Simulation summary

With rev-vdW-DF2, we obtain for the band of the antisymmetric N-C stretch of CH2 bonded to C and N (mixed with the rock of CH3 bonded to C; one mode per cell) at the reacting site after the step O-H* + SiMe3(NEt2) → O-SiMe2(NEt2)* + CH4 on α-cristobalite SiO2(101) with a single-silanol density of 4.9 nm⁻² (1.6 nm² cell) (remark: not checked against measurements; the product may have lower forms) an integrated IR absorption intensity per cell, polarised along the surface normal of 0.0 km/mol.
Calculations on the band of the bend of OH bonded to Hf and In (the higher in wavenumber of 2 such; one mode per cell) at the reacting site after the step O-HfCl3* + H2O → O-HfCl2(OH)* + HCl (earlier: HfCl4 binds at O-H and loses Cl as HCl) on a-InGaZnO4 (6.9 OH/nm²) (1.2 nm² cell) with rev-vdW-DF2 (remark: not checked against measurements; one small patch, and a learned potential made the glass; other bonds also changed, which the equation doesn't show; the product may have lower forms) yield an integrated IR absorption intensity per cell, polarised along the surface normal of 15 km/mol.
Calculations on the band of the antisymmetric C-H stretch of CH3 bonded to Al (4 modes per cell) at the reacting site after the step Si-H* + AlMe3 → Si-AlMe2* + CH4 on H–Si(100)(2×1) with one Si–H bond per dimer atom (1.2 nm² cell) with r2SCAN+rVV10 (remark: not checked against measurements; the product may have lower forms) yield an integrated IR absorption intensity per cell, polarised along the surface normal of 12 km/mol.
Calculations on the band of the umbrella of CH3 bonded to In (one mode per cell) at the reacting site after the step InMe3 → InMe2* + Me* on bare Mo(110) surface (1.1 nm² cell) with rev-vdW-DF2 (remark: not checked against measurements; the product may have lower forms) yield an integrated IR absorption intensity per cell, polarised along the surface normal of 0.1 km/mol.
Calculations on the band of the bend of CH bonded to two C (the 7th highest in wavenumber of 9 such; one mode per cell) at the reacting site after the step N-H* + SiPh(OMe)3 → N-SiPh(OMe)2* + MeOH on β-Si3N4(0001) with 6.0 NH2/nm² and 6.0 NH/nm² (1.5 nm² cell) with rev-vdW-DF2 (remark: not checked against measurements; the product may have lower forms) yield an integrated IR absorption intensity per cell, polarised along the surface normal of 0.4 km/mol.
Calculations on the band of the O-C stretch of CH3 bonded to O (one mode per cell) at the reacting site before the step OMe* + H* → MeOH (earlier: MeOH dissociates at a bond to H) on bare Ru(0001) surface (1.0 nm² cell) with DFT (PBEsol) (remark: not checked against measurements) yield an integrated IR absorption intensity per cell, polarised along the surface normal of 46 km/mol.
With DFT (PBEsol), we obtain for the band of the antisymmetric Hf-O stretch of O bonded to three Hf and Mo (mixed with the Mo-O stretch of OH bonded to Hf and Mo; the 3rd highest in wavenumber of 3 such; one mode per cell) at the reacting site after the step O-MoF5* + H2O → O-MoF4(OH)* + HF (earlier: MoF6 binds at O-H and loses F as HF) on hydroxylated monoclinic HfO2(-111), with 2.3 terminal OH and 2.3 bridging OH per nm² (1.3 nm² cell) (remark: not checked against measurements; other bonds also changed, which the equation doesn't show; the product may have lower forms; less sure, as it couples to atoms that were held; rough, from few k-points) an infrared band strength per cell, summed over the two in-plane axes of 180 km/mol.